Mg4IrRh3 (R-3m, #166) / r²SCAN / unit-cell edge length a 4.371 Å / length of lattice vector c 21.41 Å / volumetric mass density 8.411 g/cm³ / average nearest-neighbour interatomic distance 2.674 Å / closest atom–atom distance 2.672 Å
CsSrCO3F (Amm2, #38), Na_Sr, 1 in every 4 substituted / r²SCAN / unit-cell edge length a 4.908 Å / b lattice parameter 5.405 Å / length of lattice vector c 9.362 Å / mean dopant–neighbour distance over the 8 closest atoms 2.703 Å / atomic volume change ΔΩ/Ω0 0.481 %
kesterite CZTSe (I-4, #82), Hf_Sn, 1 in every 4 substituted / r²SCAN / unit-cell edge length a 5.698 Å / length of lattice vector c 11.37 Å / mean dopant–neighbour distance over the 4 closest atoms 2.536 Å / atomic volume change ΔΩ/Ω0 -0.174 %
Sc5PtAu4 (P4/mmm, #123) / r²SCAN / unit-cell edge length a 3.386 Å / length of lattice vector c 16.60 Å / volumetric mass density 10.53 g/cm³ / average nearest-neighbour interatomic distance 2.901 Å / closest atom–atom distance 2.861 Å
NaLi2AgI4 (I-42m, #121) / PBEsol / unit-cell edge length a 6.600 Å / length of lattice vector c 12.93 Å / volumetric mass density 3.846 g/cm³ / average nearest-neighbour interatomic distance 2.805 Å / closest atom–atom distance 2.767 Å
orthorhombic ruthenium diboride, Ga_B, x_Ga = 6.25% / r²SCAN / unit-cell edge length a 2.948 Å / b lattice parameter 4.701 Å / length of lattice vector c 4.078 Å / atomic volume change ΔΩ/Ω0 4.913 %
Sc4Te4Se (C2/m, #12), P_Te (5-fold site), 1 in every 12 substituted / r²SCAN / unit-cell edge length a 13.44 Å / b lattice parameter 4.042 Å / length of lattice vector c 9.954 Å / mean dopant–neighbour distance over the 5 closest atoms 2.619 Å / atomic volume change ΔΩ/Ω0 -1.447 %
Ta2Nb7 (C2/m, #12) / r²SCAN / unit-cell edge length a 13.64 Å / b lattice parameter 4.668 Å / length of lattice vector c 5.489 Å / volumetric mass density 10.35 g/cm³ / average nearest-neighbour interatomic distance 2.838 Å / angle between the a and c axes of the conventional cell 111.8 °